Calculated properties

Mg2Zr2Pd3 [R3m] by r²SCAN -> heat of formation -0.5 eV per atom
Mn5Ge3B [P63/mcm] by r²SCAN -> Curie point 971 K, mean-field transition temperature TMF 1690 K, TCW 1640 K, energy span of the magnon dispersion 645 meV
TlF3 [Pnma] by r²SCAN -> average Bader charge of Tl 2.01 e, average Bader charge of F -0.67 e
YScO3 [P6_3/mmc] by GW (G0W0 from r2SCAN) -> computed Eg^dir 5.79 eV, quasi-particle pole strength at the valence band top 0.77, quasiparticle weight at the conduction band minimum 0.81, computed electronic band gap Eg with SOC included 5.78 eV, computed lowest direct bandgap including spin-orbit interaction 5.78 eV; vs measured: YScO3 (amorphous): band gap 6.0 eV (film)
NaMnBrCl2 [Cmcm] by r2SCAN+U shifted to the HSE06 gap -> refractive index for 589 nm light polarised parallel to the a-axis 1.82, refractive index at 589 nm for light polarized along b 1.81, n (E ∥ c, λ = 589 nm) 1.85
Fe3Rh2Ir4 [C2/m] by r²SCAN -> heat of formation -0.1 eV per atom
Ba2Pd2Al3 [C2/m] by r²SCAN -> stiffness coefficient c11 88.0 GPa, stiffness coefficient c12 40.1 GPa, stiffness coefficient c13 29.1 GPa, stiffness coefficient c22 99.4 GPa, stiffness coefficient c23 47.7 GPa, stiffness coefficient c33 101 GPa
Ag14ZnSb [Amm2] by r²SCAN -> PDOS(EF) of silver 4d orbitals per eV per atom of Ag 0.035, PDOS(EF) of zinc 3d orbitals per eV per atom of Zn 0.005, PDOS(EF) of antimony 5s orbitals per eV per atom of Sb 0.052, PDOS(EF) of antimony 5p orbitals per eV per atom of Sb 0.43